| Crystal | Space group | Theory | Remark | Formation energy [eV per atom] |
|---|---|---|---|---|
| SrLiSb | No. 194 | MACE-MPA-0 (machine-learned potential) | - | -0.94 |
| ordered Hg₀.₅Zn₀.₅S₀.₅Se₀.₅ | No. 186 | r2SCAN meta-GGA | - | -0.53 |
| Sn3SSe3Te2 | P3m1 | HSE06+D3(BJ) | doubtful: it includes the strain energy of another functional's geometry | -0.31 |
| Bi₃S₄ | No. 166 | DFT-LDA | - | -0.32 |
| SnSc₄Te₇ | No. 164 | HSE06 hybrid DFT | doubtful: it includes the strain energy of another functional's geometry | -1.19 |
| Na₆SnS₄ | No. 186 | r2SCAN meta-GGA | - | -1.03 |
| Ag₂ZnSiTe₄ | No. 121 | MS2 | doubtful: it includes the strain energy of another functional's geometry | -0.09 |
| ordered Zn₀.₅Cd₀.₂₅Hg₀.₂₅Se | No. 121 | HSE06 hybrid DFT | - | -0.69 |